Simulation summary

Compound  System  Theory  Remark  Result
MoO₂Cl* → MoOCl* + O* on the Mo/N-terminated β-Mo₂N(001) surface  -  harmonic transition-state theory on rev-vdW-DF2  this method missed its lab check on barriers  log10 of the forward rate constant in s⁻¹ (200 °C) 2.8; log10 of the forward rate constant in s⁻¹ (300 °C) 4.6; log10 of the forward rate constant in s⁻¹ (400 °C) 5.8; log10 of the backward rate constant in s⁻¹ (300 °C, per site at unit coverages) 6.3
surface dissociation step SiH₂* + * → SiH* + H* on Ni/Si-terminated NiSi(111)  -  harmonic transition-state theory on rev-vdW-DF2  this method missed its lab check on barriers; the saddle has no imaginary mode on a rigid slab; the surface itself rearranges  log10 of the forward rate constant in s⁻¹ (200 °C) 9.5; log10 of the forward rate constant in s⁻¹ (300 °C) 10.0; log10 of the forward rate constant in s⁻¹ (400 °C) 10.4; log10 of the backward rate constant in s⁻¹ (300 °C, per site at unit coverages) 2.1
HCl* + * → Cl* + H* on Ir(111), with * a surface site  -  harmonic transition-state theory on RPBE//rev-vdW-DF2  the reactant is unbound in this method, so this means little  log10 of the forward rate constant in s⁻¹ (200 °C) 11.6; log10 of the forward rate constant in s⁻¹ (300 °C) 11.6; log10 of the forward rate constant in s⁻¹ (400 °C) 11.6
reaction Co(Me-amd)2* → Co(CH3NC(CH2)NCH3)(Me-amd)* + H* on Si-terminated CoSi2(111)  Me-amd: N,N'-dimethylacetamidinate  harmonic transition-state theory on RPBE//rev-vdW-DF2  -  log10 of the forward rate constant in s⁻¹ (200 °C) 2.9; log10 of the forward rate constant in s⁻¹ (300 °C) 4.6; log10 of the forward rate constant in s⁻¹ (400 °C) 5.7; log10 of the backward rate constant in s⁻¹ (300 °C, per site at unit coverages) 5.6; log10 of the reaction probability per collision from the gas (300 °C) -4.0
Mo(CO)₃* dissociation into Mo(CO)₂* and CO* on Mo(110)  -  harmonic transition-state theory on RPBE//rev-vdW-DF2  -  log10 of the forward rate constant in s⁻¹ (200 °C) 10.2; log10 of the forward rate constant in s⁻¹ (300 °C) 10.7; log10 of the forward rate constant in s⁻¹ (400 °C) 11.1; log10 of the backward rate constant in s⁻¹ (300 °C, per site at unit coverages) 12.2
surface dissociation step CH₃CCHCCH₂* + * → CH₃CCHCCH* + H* on Co/Si-terminated CoSi(100)  -  harmonic transition-state theory on optB88-vdW//rev-vdW-DF2  the same calculation in rev-vdW-DF2 missed its lab check on barriers  log10 of the forward rate constant in s⁻¹ (200 °C) 10.4; log10 of the forward rate constant in s⁻¹ (300 °C) 10.8; log10 of the forward rate constant in s⁻¹ (400 °C) 11.2; log10 of the backward rate constant in s⁻¹ (300 °C, per site at unit coverages) 9.6
the reaction Rh(acac)(CO)2* → Rh(acac)(CO)* + CO* on Rh(111) precovered with 5.7 NH per nm²  1.57 nm² cell, acac: acetylacetonate  harmonic transition-state theory on rev-vdW-DF2  this method missed its lab check on clean surfaces' barriers; may be too fast, as any rise to the separated fragments isn't counted  log10 of the forward rate constant in s⁻¹ (200 °C) 9.8; log10 of the forward rate constant in s⁻¹ (300 °C) 10.4; log10 of the forward rate constant in s⁻¹ (400 °C) 10.8; log10 of the reaction probability per collision from the gas (300 °C, if the layer doesn't block it) 0.0
SiN* → N* + Si* on the Si-terminated C54-TiSi₂(111) surface  -  harmonic transition-state theory on rev-vdW-DF2  this method missed its lab check on barriers  log10 of the forward rate constant in s⁻¹ (200 °C) 6.7; log10 of the forward rate constant in s⁻¹ (300 °C) 7.8; log10 of the forward rate constant in s⁻¹ (400 °C) 8.6
the reaction SiN(C(CH3)(NCH(CH3)2))(CH(CH3)2)* → iPr-amd* + Si* on Si-terminated NiSi2(111)  iPr-amd: N,N'-diisopropylacetamidinate  harmonic transition-state theory on rev-vdW-DF2  this method missed its lab check on barriers  log10 of the forward rate constant in s⁻¹ (200 °C) 4.6; log10 of the forward rate constant in s⁻¹ (300 °C) 6.2; log10 of the forward rate constant in s⁻¹ (400 °C) 7.3; log10 of the backward rate constant in s⁻¹ (300 °C, per site at unit coverages) 3.0
reaction CH3C(CH3)CHC(CH3)CH3* → Hdmpd* + H* on Ru(0001)  Hdmpd: 2,4-dimethyl-1,3-pentadiene  harmonic transition-state theory on rev-vdW-DF2  this method missed its lab check on barriers  log10 of the forward rate constant in s⁻¹ (200 °C) 9.8; log10 of the forward rate constant in s⁻¹ (300 °C) 10.3; log10 of the forward rate constant in s⁻¹ (400 °C) 10.7; log10 of the backward rate constant in s⁻¹ (300 °C, per site at unit coverages) 4.8
the reaction AlClI2* → AlI2* + Cl* on Al/Ni-terminated NiAl(110)  -  harmonic transition-state theory on r2SCAN+rVV10//rev-vdW-DF2  the same calculation in rev-vdW-DF2 missed its lab check on barriers; a pose with a barely broken bond is lower  log10 of the forward rate constant in s⁻¹ (200 °C) 7.9; log10 of the forward rate constant in s⁻¹ (300 °C) 8.8; log10 of the forward rate constant in s⁻¹ (400 °C) 9.4
reaction CH3* → CH2* + H* on Al-terminated θ-CuAl2(001) precovered with 4.1 CH3 per nm²  surface cell area 1.46 nm²  harmonic transition-state theory on RPBE//rev-vdW-DF2  the surface itself rearranges  log10 of the forward rate constant in s⁻¹ (200 °C) -2.7; log10 of the forward rate constant in s⁻¹ (300 °C) 0.0; log10 of the forward rate constant in s⁻¹ (400 °C) 1.9; log10 of the backward rate constant in s⁻¹ (300 °C, per site at unit coverages) -1.4